DFT results

a-SiO2 with 2.1 OSiMe3/nm² and 2.1 OH/nm², etch step (*O)3Si(OSi(CH3)3) + HF(g) + HF(g) → (*O)2SiF(OSi(CH3)3) + *OH + HF(g) (HF breaking the Si-O back bond, with a second HF as the proton's relay), initial d(Si-O) = 1.60, 1.60, 1.66, 1.66 Å at the reacting Si, 1.66 Å bond broken, cell area 1.45 nm² / HSE06-D3(BJ)//r²SCAN+rVV10 with a ωB97M-V cluster correction (remark: r2SCAN+rVV10 missed its lab check on barriers; one patch of a glass that a learned potential made; one site of one small amorphous model; the reference surface relaxed to a lower form) / barrier height ΔE‡ above the adsorbed pre-reaction complex 1.02 eV / ETS (relative to separated reactants) 0.13 eV / backward barrier from the surface-bound products 1.43 eV